Calculated properties

According to r2SCAN, intermetallic CaAg₂Au in Cmcm has an Ag 4d orbital occupancy per atom of 9.9, an occupied Ag 4d band center relative to the Fermi level of -4.71 eV, an Au 5d orbital occupancy per atom of 9.8 and an occupied Au 5d band center relative to the Fermi level of -4.59 eV.

According to r2SCAN, LaCuGeF in P4/nmm has a La 5d orbital occupancy per atom of 1.7, an occupied La 5d band center relative to the Fermi level of -3.55 eV, a La 4f orbital occupancy per atom of 0.2, an occupied La 4f band center relative to the Fermi level of -2.65 eV, a Cu 3d orbital occupancy per atom of 9.7 and an occupied Cu 3d band center relative to the Fermi level of -3.38 eV.

At the r2SCAN+U level, the zinc nickel manganese fluoride ZnNiMnF₆ in P3̄1c shows a Zn 3d orbital occupancy per atom of 10, a centroid of the occupied Zn 3d PDOS (E_VBM = 0) of -4.36 eV, a Ni 3d orbital occupancy per atom of 8.2, a centroid of the occupied Ni 3d PDOS (E_VBM = 0) of -2.76 eV, a Mn 3d orbital occupancy per atom of 5.1 and a centroid of the occupied Mn 3d PDOS (E_VBM = 0) of -1.57 eV.

At the r2SCAN level, Ca(AsF6)2 in I-42d shows an As 4s orbital occupancy per atom of 0.6, a centroid of the occupied As 4s PDOS (E_VBM = 0) of -8.29 eV, an As 4p orbital occupancy per atom of 0.9, a centroid of the occupied As 4p PDOS (E_VBM = 0) of -4.51 eV, a F 2p orbital occupancy per atom of 5.6 and a centroid of the occupied F 2p PDOS (E_VBM = 0) of -1.68 eV.

According to r2SCAN+rVV10, C6H10Cl2N2 in C2/c has a C 2p orbital occupancy per atom of 2.8, a centroid of the occupied C 2p PDOS (E_VBM = 0) of -4.36 eV, a H 1s orbital occupancy per atom of 0.6, a centroid of the occupied H 1s PDOS (E_VBM = 0) of -6.23 eV, a N 2p orbital occupancy per atom of 3.9 and a centroid of the occupied N 2p PDOS (E_VBM = 0) of -7.54 eV.

At the r2SCAN level, HgCo(SeCN)₄ in I4̄ shows a Hg 5d orbital occupancy per atom of 10, a centroid of the occupied Hg 5d PDOS (E_VBM = 0) of -6.13 eV, a Co 3d orbital occupancy per atom of 7.2, a centroid of the occupied Co 3d PDOS (E_VBM = 0) of -2.42 eV, a C 2p orbital occupancy per atom of 2.2 and a centroid of the occupied C 2p PDOS (E_VBM = 0) of -4.43 eV.

At the r2SCAN+rVV10 level, C₁₀H₁₃NO₄ in P1̄ shows a C 2p orbital occupancy per atom of 2.6, a centroid of the occupied C 2p PDOS (E_VBM = 0) of -4.82 eV, a H 1s orbital occupancy per atom of 0.7, a centroid of the occupied H 1s PDOS (E_VBM = 0) of -4.68 eV, an O 2p orbital occupancy per atom of 4.5 and a centroid of the occupied O 2p PDOS (E_VBM = 0) of -3.31 eV.

According to r2SCAN, the yttrium aluminum hydride YAlH₆ in R3̄m has an Y 4d orbital occupancy per atom of 1.9, a centroid of the occupied Y 4d PDOS (E_VBM = 0) of -2.80 eV, an Al 3p orbital occupancy per atom of 1.8, a centroid of the occupied Al 3p PDOS (E_VBM = 0) of -3.56 eV, a H 1s orbital occupancy per atom of 1.2 and a centroid of the occupied H 1s PDOS (E_VBM = 0) of -2.95 eV.

At the r2SCAN level, the copper indium hafnium sulfide CuInHfS₃ in P2₁/m shows a Cu 3d orbital occupancy per atom of 9.7, a centroid of the occupied Cu 3d PDOS (E_VBM = 0) of -2.48 eV, an In 5s orbital occupancy per atom of 1.8, a centroid of the occupied In 5s PDOS (E_VBM = 0) of -3.31 eV, an In 5p orbital occupancy per atom of 0.9 and a Hf 5d orbital occupancy per atom of 2.7.

At the r2SCAN level, intermetallic Y₄Fe₃In₁₆ in P4/mmm shows an In 5p orbital occupancy per atom of 2.1 and an occupied In 5p band center relative to the Fermi level of -3.30 eV.

According to r2SCAN+U, the potassium strontium neptunium oxide K₃Sr₂NpO₆ in C2/m has a K 3p orbital occupancy per atom of 6.0, a centroid of the occupied K 3p PDOS (E_VBM = 0) of -13.83 eV, a Np 6d orbital occupancy per atom of 1.6, a centroid of the occupied Np 6d PDOS (E_VBM = 0) of -3.50 eV, a Np 5f orbital occupancy per atom of 3.6 and a centroid of the occupied Np 5f PDOS (E_VBM = 0) of -1.61 eV.

At the r2SCAN level, La₃Cu₄P₄F₂ in I4/mmm shows a La 5d orbital occupancy per atom of 1.8, an occupied La 5d band center relative to the Fermi level of -3.90 eV, a La 4f orbital occupancy per atom of 0.2, an occupied La 4f band center relative to the Fermi level of -2.61 eV, a Cu 3d orbital occupancy per atom of 9.7 and an occupied Cu 3d band center relative to the Fermi level of -3.45 eV.

At the r2SCAN+rVV10 level, Na4SbI in I41/amd shows a Sb 5s orbital occupancy per atom of 1.7, a centroid of the occupied Sb 5s PDOS (E_VBM = 0) of -7.55 eV, a Sb 5p orbital occupancy per atom of 4.8, a centroid of the occupied Sb 5p PDOS (E_VBM = 0) of -0.57 eV, an I 5p orbital occupancy per atom of 5.7 and a centroid of the occupied I 5p PDOS (E_VBM = 0) of -3.87 eV.

According to r2SCAN, intermetallic MgTiIrGa in F4̄3m has a Ga 4p orbital occupancy per atom of 2.8 and an occupied Ga 4p band center relative to the Fermi level of -3.45 eV.

At the r2SCAN level, intermetallic CaYZnIn in P4mm shows an In 5p orbital occupancy per atom of 2.7 and an occupied In 5p band center relative to the Fermi level of -1.75 eV.

At the r2SCAN level, FeNi2Ga3 in P4/mmm shows a Fe 3d orbital occupancy per atom of 6.8, an occupied Fe 3d band center relative to the Fermi level of -2.78 eV, a Ni 3d orbital occupancy per atom of 8.9, an occupied Ni 3d band center relative to the Fermi level of -2.23 eV, a Ga 4s orbital occupancy per atom of 1.1 and an occupied Ga 4s band center relative to the Fermi level of -7.85 eV.